First-principles data

(010)-oriented B6CrSc2 surface (space group Pbam, No. 55), top layer a half layer of B, then a half layer of B and B / r2SCAN / direction-averaged surface stress (tensile positive): 0.9 N/m
ordered CdSn0.5Si0.5P2 (space group I-4, No. 82), substitutional Al on the Si site (AlSi), at the defect's most favorable μ limit / r2SCAN with HSE06 band edges / charge-state +1 formation energy (EF at the VB maximum): 0.76 eV / charge-state 0 formation energy (EF at the VB maximum): 1.14 eV / charge-state -1 formation energy (EF at the VB maximum): 1.18 eV
(101)-oriented Cu3Mn surface (space group I4/mmm, No. 139), top layer Mn, then Cu / r2SCAN / vacuum work function: 3.59 eV
anosovite-type N5Ta3, substitutional Pm on the Ta site (PmTa), 4c (0, 0.2, 0.25) / r2SCAN with HSE06 band edges / number of unpaired non-4f electrons (q = +2): 0.00 / number of unpaired non-4f electrons (q = +1): 1 / number of unpaired non-4f electrons (q = 0): 0.00 / number of unpaired non-4f electrons (q = -2): 0.00
OSeTh (space group P4/nmm, No. 129), substitutional N on the O site (NO) / HSE06 / (−/0) charge transition level above the VBM: 0.01 eV / (−/0) charge transition level below the CBM: 1.60 eV
rhombohedral B4C (space group R-3m), neutral C vacancy, site 3a at 0 0 0, C-rich / r2SCAN / defect formation energy: 0.16 eV
antiperovskite Sr3SnO (space group Pm-3m) / r2SCAN+rVV10 with HSE06 band edges / p-type Fermi-level pinning energy relative to the valence band maximum: -1.27 eV / n-type doping limit (E_CBM − EF): -0.61 eV
Ba2F4O3W (space group Cc, No. 9), Ba-site vacancy (VBa), Wyck. 4a, frac. coords. 0 0.12 0 / r2SCAN with HSE06 band edges / number of unpaired electrons (q = +3): 1 / number of unpaired electrons (q = +2): 0.00 / number of unpaired electrons (q = -1): 1 / number of unpaired electrons (q = -2): 0.00
(110)-oriented As2Ni5O12 surface (space group C2/m, No. 12), top layer a half layer of Ni, then O / r2SCAN / γ_surf: 1.11 J/m^2
ordered Mg0.5Cd0.5Se (space group P-4m2, No. 115), Mg-site vacancy (VMg) / r2SCAN+rVV10 with HSE06 band edges / number of unpaired electrons (q = +2): 0.00 / number of unpaired electrons (q = -1): 1 / number of unpaired electrons (q = -2): 0.00
monoclinic HfO2 (space group P21/c), Sn on Hf's site next to interstitial Cu / HSE06 / pair binding energy for Fermi level at the host's own trapped hole's level (positive = bound): 0.08 eV / pair binding energy for Fermi energy at mid-gap (positive = bound): 0.09 eV / pair binding energy for neutral defects (positive = bound): 0.83 eV
MgAl2S4 (space group R-3m), Mg on Al's site, in the growth that favours it most / r2SCAN+rVV10 with HSE06 band edges (remark: further charges may be stable) / charge-state +1 formation energy (EF at the VB maximum): 1.18 eV / charge-state 0 formation energy (EF at the VB maximum): 0.49 eV / charge-state -1 formation energy (EF at the VB maximum): 1.27 eV